First-principles data

Within r²SCAN+U, VCr3Li2O8 (No. 166) is found to have a mass per unit volume of 4.15 g/cm3 and an energy relative to the most stable decomposition products of 48 meV atom⁻¹.

Within r²SCAN+rVV10, against HSE06's band edges, interstitial H (H_{i}) in Mg2CaS3 (No. 164) is found to have a Hi donor level below the CBM of 1.60 eV, an acceptor ionization energy of 2.26 eV and a depth of the deepest CTL from the closest band edge of 1.60 eV.

CuGaSe2:P ([P] = 10^16 cm⁻³, growth temperature 950 °C, anion share 0.5, Cu share 1) was studied in r²SCAN (remark: in holes, at the solubility limit), where its log₁₀(doping limit/cm⁻³) equals 20.73.

Within r²SCAN+rVV10, Th2COSe (No. 156) is found to have an average volume per atom of 20.5 Å³/atom.